Simulation summary

Formula  Symmetry  System  experimental value  Method  Remark  Result
In<sub>3</sub>Ga<sub>2</sub>N<sub>3</sub>Sb<sub>2</sub>  Imm2  -  -  DFT (PBEsol)  -  mean density of states in a window of roughly ±0.2 eV centred on E<sub>F</sub> 0.191 states/eV per atom
Cr<sub>2</sub>Ir  Fd-3m  -  -  BEEF-vdW  -  mean density of states in a window of roughly ±0.2 eV centred on E<sub>F</sub> 0.802 states/eV per atom
Pt2Pd3Si4  P3m1  -  -  r2SCAN meta-GGA  -  mean density of states in a window of roughly ±0.2 eV centred on E<sub>F</sub> 0.389 states/eV per atom
D019 Fe<sub>3</sub>Ga  -  -  Fe3Ga (Fm-3m): ordered moment 1.5 μB (for Fe, 298 K, site A)  WC  -  mean density of states in a window of roughly ±0.2 eV centred on E<sub>F</sub> 0.799 states/eV per atom; DOS spin polarization near E<sub>F</sub> 11.83 %; largest single-site spin moment (m<sub>max</sub>) 2.119 μ_B; MAE per atom (> 0 for easy axis) -0.157 meV/atom; K<sub>u</sub> -2.137 MJ/m³; orbital moment of the most magnetic element 0.065 μ_B
YFe<sub>2</sub>N<sub>6</sub>  P6/mmm  -  -  WC  doubtful  mean density of states in a window of roughly ±0.2 eV centred on E<sub>F</sub> 0.278 states/eV per atom
CrVZrN3  P3m1  -  -  WC  -  mean density of states in a window of roughly ±0.2 eV centred on E<sub>F</sub> 0.449 states/eV per atom; DOS spin polarization near E<sub>F</sub> -8.02 %; largest single-site spin moment (m<sub>max</sub>) 2.027 μ_B
ordered HgSi<sub>0.25</sub>Ge<sub>0.75</sub>  Pmm2  -  -  DFT (PBEsol)  -  mean density of states in a window of roughly ±0.2 eV centred on E<sub>F</sub> 0.502 states/eV per atom
Fe<sub>2</sub>CoNi  I4/mmm  -  -  vdW-DF2  -  mean density of states in a window of roughly ±0.2 eV centred on E<sub>F</sub> 1.154 states/eV per atom; mean carrier speed at the Fermi energy 2.593 10⁵ m/s; DOS spin polarization near E<sub>F</sub> -63.46 %; largest single-site spin moment (m<sub>max</sub>) 2.622 μ_B
Ti<sub>6</sub>CoPt  I4/mmm  biaxially strained by +2% in the (001) plane  -  r2SCAN meta-GGA  doubtful: the average over energy may be far from the value at the Fermi level itself, and can even change the other way  mean density of states in a window of roughly ±0.2 eV centred on E<sub>F</sub> 1.218 states/eV per atom
MnFeSi<sub>2</sub>  P2<sub>1</sub>  -  -  r2SCAN meta-GGA  -  mean density of states in a window of roughly ±0.2 eV centred on E<sub>F</sub> 0.513 states/eV per atom; DOS spin polarization near E<sub>F</sub> -66.58 %; largest single-site spin moment (m<sub>max</sub>) 2.106 μ_B
CaMn<sub>2</sub>O<sub>3</sub>  Cmmm  fixed CaCu<sub>2</sub>O<sub>3</sub> cell  -  BEEF-vdW  -  mean density of states in a window of roughly ±0.2 eV centred on E<sub>F</sub> 0.355 states/eV per atom; DOS spin polarization near E<sub>F</sub> -46.53 %; largest single-site spin moment (m<sub>max</sub>) 3.185 μ_B
La2AuHgSi2  P-6m2  -  -  HSE12s  -  mean density of states in a window of roughly ±0.2 eV centred on E<sub>F</sub> 0.562 states/eV per atom